DFT results

1. Si(100)-p(2×2) + 6.8 HF/nm², adsorbed on the bare buckled-dimer surface, 1.18 nm² surface cell: r²SCAN+rVV10 (remark: a rebuilt layer, which a real surface needn't reach; from a provisional projection) mean F-Si ICOHP (added F bonded to 1 Si) -8.62 eV, mean F-Si bond order ICOBI (added F bonded to 1 Si) 0.68
2. a rearranged form of bare β-Si3N4(0001), after replacing 2.0 N per nm² by 3 F each, 1.50 nm² cell: r²SCAN+rVV10 (remark: a rebuilt layer, which a real surface needn't reach; from a provisional projection) mean F-Si ICOHP (added F bonded to 1 Si) -9.04 eV, mean F-Si bond order ICOBI (added F bonded to 1 Si) 0.69
3. rearranged F-containing amorphous SiO2 after replacement of 2.1 O/nm² with 2 F each, 1.45 nm² surface cell: r²SCAN+rVV10 (remark: from a provisional projection; one patch of a glass that a learned potential made) mean F-Si ICOHP (added F bonded to 1 Si) -9.11 eV, mean F-Si bond order ICOBI (added F bonded to 1 Si) 0.68
4. (010)-oriented NiSi (Pnma axes, b shortest) with 14.2 fluorine atoms per square nanometer adsorbed on its previously bare surface, 1.13 nm² surface cell: r²SCAN+rVV10 (remark: a rebuilt layer, which a real surface needn't reach; from a provisional projection; the starting surface has a lower form) mean F-Si ICOHP (added F bonded to 1 Si) -8.39 eV, mean F-Si bond order ICOBI (added F bonded to 1 Si) 0.65
5. 4H-SiC(0001), with one H on each top Si atom, after adsorbing 3.1 HF per nm², 0.98 nm² surface cell: r²SCAN+rVV10 (remark: a rebuilt layer, which a real surface needn't reach; from a provisional projection; on the hexagonally stacked one of this polytype's two terraces) mean F-Si ICOHP (added F bonded to 1 Si) -8.57 eV, mean F-Si bond order ICOBI (added F bonded to 1 Si) 0.65
6. Si0.5Ge0.5(100), with OH on each dimer's Si and H on its Ge, on alternate sides of the row, after replacing 2.4 OH per nm² by F, 1.23 nm² surface cell: r²SCAN+rVV10 (remark: from a provisional projection; one random arrangement of the alloy) mean F-Si ICOHP (added F bonded to 1 Si) -8.03 eV, mean F-Si bond order ICOBI (added F bonded to 1 Si) 0.66
7. initially bare CoSi2(111), ending in a Si-Co-Si trilayer, after adsorbing 16.4 F per nm², 1.10 nm² surface cell: r²SCAN+rVV10 (remark: a rebuilt layer, which a real surface needn't reach; from a provisional projection; r2SCAN+rVV10's magnetism here may be an artefact) mean F-Si ICOHP (added F bonded to 1 Si) -8.60 eV, mean F-Si bond order ICOBI (added F bonded to 1 Si) 0.66